Simulation summary

[r2SCAN] Si substituting for Ni at the coincidence interface of NiAl(110) with bcc Ta(110), one solute atom per 0.70 nm², matched at 2:3 surface cells, rotated by 0°, Ta strained by 0.1% and 0.1% (remark: not checked against measurements; an idealized interface, with no sites tried inside the Ta; a lower, rearranged form isn't counted; the conductor would break within itself first): free-surface segregation energy from a substitutional site in bulk NiAl (negative if bound) (solute on the NiAl fracture surface) = -1.37 eV